Zn2GaAl3O8 in Cm, -0.75% biaxial strain in the (001) plane by DFT-PBE → longest Al–X distance (X = first-shell neighbor) 2.073 angstrom, strain perpendicular to the (001) plane 0.853 %
trigonal ZrSSe in P3m1, no. 156 by MACE-MPA-0+D3(BJ) (machine-learned potential) (remark: without LO-TO splitting) → ω_max(Γ) 302 cm⁻¹
hcp elemental silver in P63/mmc, no. 194, uniaxially strained by +1% along [0001] by DFT (r2SCAN) (remark: without LO-TO splitting) → ω_max(Γ) 161 cm⁻¹
2H-carborundum, wurtzite-type initial configuration by GFN1-xTB (tight binding) → computed direct band gap 4.221 eV; vs experimental value: SiC (3C, F-43m): smallest direct gap = 6.0 eV (298 K)
trigonal elemental selenium in P3221, no. 154 by DFT-PBE (remark: doubtful) → unit cell dimension a 4.453 angstrom; vs experimental value: a = 4.366, c = 4.954 Å (gray hexagonal)
orthorhombic FePt2Ni in Cmmm, no. 65, (001) in-plane biaxial strain of +2% by DFT (r2SCAN) → DOS within ~0.4 eV of EF 0.857 states/eV per atom, maximum local spin moment 3.319 Bohr magnetons
tetragonal LaSi2TaO8 in I-4m2, no. 119 by MACE-MPA-0 (machine-learned potential) → G_Hill 68.92 GPa, VRH-averaged elastic modulus E 183.2 GPa, C11 314.2 GPa, C12 57.01 GPa, C13 123.6 GPa, C33 414.5 GPa
cubic NiGaAs in F-43m, no. 216 by DFT (LDA) → ΔEf -0.33 eV per atom